{"formula": "aqueous-phase Si–O bond cleavage of Si(NH2)2(OH)–OSiH3 (silicon oxynitride cluster) by HF alongside H3PO4", "case": "associative mechanism, 3 additional explicit waters, preformed etchant complex at 1 mol/L", "xc": "PBE0-D3(BJ)/SMD//B3LYP-D4", "remark": "this method missed its lab check; the change with temperature is unreliable; probably overstates the barrier, as another protonated group would leave first", "log10 of the Eyring rate constant per bond (s⁻¹) at 80 °C and 1 M preassociated etchant": 3.2, "log10 of the Eyring rate constant per bond (s⁻¹) at 160 °C and 1 M preassociated etchant": 4.9}
{"formula": "aqueous Si–Si hydrolysis of the silicon model cluster Si(SiH3)(OH)2–SiH3", "case": "1 extra explicit H2O, pure water, associative mechanism", "xc": "LC-ωPBE-D3(BJ)/SMD//B3LYP-D4", "remark": "this method missed its lab check; the change with temperature is unreliable", "log10 of the per-bond transition state theory rate in s⁻¹ at 80 °C in pure H2O": -6.9, "log10 of the per-bond transition state theory rate in s⁻¹ at 160 °C in pure H2O": -4.5}
{"formula": "Si-N bond breaking by acid hydrolysis (H3O⁺ in water, Si3N4 cluster model Si(NH2)2(OH)-NHSiH3)", "case": "1 M etchant, 6 more waters treated explicitly, associative channel", "xc": "r²SCAN-D4/SMD//B3LYP-D4", "remark": "this method missed its lab check; the change with temperature is unreliable; probably overstates the barrier, as another protonated group would leave first; ωB97M-V's Si-N barriers are far below those from measured etch rates", "log10 of the pseudo-first-order Eyring rate constant per bond in s⁻¹ at 80 °C and 1 mol/L etchant": 4.1, "log10 of the pseudo-first-order Eyring rate constant per bond in s⁻¹ at 160 °C and 1 mol/L etchant": 5.8}
{"formula": "the aqueous oxidation of the Ge-Si bond of Ge(OSiH3)2(SiH3)-SiH3 (a cluster model of SiGe under its native oxide) by H2O2", "case": "3 further explicit waters, etchant at 1 mol/L, multistep oxidation", "xc": "ωB97M-V/C-PCM//B3LYP-D4", "remark": "this method missed its lab check; the change with temperature is unreliable; ωB97M-V's barriers for Ge and SiGe are far above those from measured etch rates", "log10 of the pseudo-first-order Eyring rate constant per bond in s⁻¹ at 80 °C and 1 mol/L etchant": -2.0}